rhombohedral lithium nitrate in R-3c; HSE06; volume 9.7 Å³/atom